First-principles data

Zr2PbC in P63/mmc, r2SCAN structure by r2SCAN + Boltzmann transport with a constant mean free path (remark: this method missed its lab check; so anisotropic that a polycrystal's value can lie far from the mean) → apparent carrier conc. n_Hall at 295 K (from magnitude of avg. RH) 2.28 ×10²² cm⁻³, 295 K Hall mobility per nm of MFP 1.96 cm²/Vs
NbNiP2 in Pnma, r2SCAN structure, axes b < a < c by r2SCAN + spin-orbit coupling + Boltzmann transport with a constant mean free path (remark: the same calculation in r2SCAN missed its lab check) → apparent carrier conc. n_Hall at 295 K (from magnitude of avg. RH) 1.57 ×10²² cm⁻³, 295 K Hall mobility per nm of MFP 1.52 cm²/Vs